Simulation summary

cubic Co$_3$Hf (space group Pm$\bar{3}$m, no. 221), fixed HfIr$_3$ cell by DFT-r2SCAN (remark: without LO-TO splitting) → highest phonon wavenumber at q = 0 (without LO–TO splitting) 176 cm⁻¹
Na4Be4AsP3 (space group I4mm), at 3 GPa by DFT-r2SCAN (remark: without LO-TO splitting) → highest phonon wavenumber at q = 0 (without LO–TO splitting) 607 cm⁻¹
CaIn2Cl4 (space group C2/m) by rVV10 (remark: without LO-TO splitting) → highest phonon wavenumber at q = 0 (without LO–TO splitting) 239 cm⁻¹
tetragonal Fe$_2$LaC$_2$ (space group I4/mmm, no. 139), ε$_{biax}$ = +4.5% in the (001) plane by DFT (LDA) (remark: without LO-TO splitting) → highest phonon wavenumber at q = 0 (without LO–TO splitting) 584 cm⁻¹
Ca2CdAsSb (space group Cmc21) by SevenNet-0 (machine-learned potential) (remark: without LO-TO splitting) → highest phonon wavenumber at q = 0 (without LO–TO splitting) 181 cm⁻¹
tetragonal ScBaLiSb$_2$ (space group I$\bar{4}$m2, no. 119) by MACE-MPA-0 (machine-learned potential) (remark: without LO-TO splitting) → highest phonon wavenumber at q = 0 (without LO–TO splitting) 294 cm⁻¹
Ca2Pd3Ag (space group R-3m) by DFT-HSE06 (remark: without LO-TO splitting) → highest phonon wavenumber at q = 0 (without LO–TO splitting) 232 cm⁻¹
hexagonal RuNb$_2$N (space group P$\bar{6}$m2, no. 187) by DFT-HSE06 (remark: without LO-TO splitting) → highest phonon wavenumber at q = 0 (without LO–TO splitting) 534 cm⁻¹
tetragonal Al$_2$ZnW (space group I$\bar{4}$m2, no. 119) by PET-MAD-S 1.6 (machine-learned potential) (remark: without LO-TO splitting) → highest phonon wavenumber at q = 0 (without LO–TO splitting) 359 cm⁻¹
cubic CuNi$_4$Sc (space group F$\bar{4}$3m, no. 216), at 2 GPa by DFT-r2SCAN (remark: without LO-TO splitting) → highest phonon wavenumber at q = 0 (without LO–TO splitting) 404 cm⁻¹
trigonal Sn$_3$SeS$_5$ (space group P3m1, no. 156), ε$_{biax}$ = +1.5% in the (0001) plane by rVV10 (remark: without LO-TO splitting) → highest phonon wavenumber at q = 0 (without LO–TO splitting) 312 cm⁻¹
BaYAuTe3 (space group Cmcm) by DFT-PBEsol (remark: without LO-TO splitting) → highest phonon wavenumber at q = 0 (without LO–TO splitting) 164 cm⁻¹
orthorhombic NbTa$_2$AsN$_2$ (space group Amm2, no. 38) by PET-OMAD-S (machine-learned potential) (remark: without LO-TO splitting) → highest phonon wavenumber at q = 0 (without LO–TO splitting) 501 cm⁻¹
TiAl3-type InPd$_3$ (space group I4/mmm, no. 139), +2% biaxial (110) strain at constant perpendicular cell length by DFT-PBEsol (remark: without LO-TO splitting) → highest phonon wavenumber at q = 0 (without LO–TO splitting) 186 cm⁻¹
Sc5BN6 (space group P2/m) by MACE-MPA-0 (machine-learned potential) (remark: without LO-TO splitting) → highest phonon wavenumber at q = 0 (without LO–TO splitting) 673 cm⁻¹
cubic NiCr$_4$AgTe$_8$ (space group F$\bar{4}$3m, no. 216) by DFT-r2SCAN (remark: doubtful: the run may have ended in a false, metastable or unconverged electronic or spin state; without LO-TO splitting) → highest phonon wavenumber at q = 0 (without LO–TO splitting) 240 cm⁻¹